Calculated properties

| Formula | Space group | Method | Result | experiment |
|---|---|---|---|---|
| half-Heusler BiLiMg | - | HSE06 hybrid DFT | calculated smallest direct gap 1.07 eV; calculated band gap with SOC 0.43 eV | band gap 0.4 eV (antifluorite type) |
| Ag2HgSiTe2Se2 | C2 | HSE06+D3 | calculated smallest direct gap 1.07 eV; calculated band gap with SOC 0.92 eV; density 6.63 g/cm^3; decomposition energy (negative if stable) 75 meV/atom | - |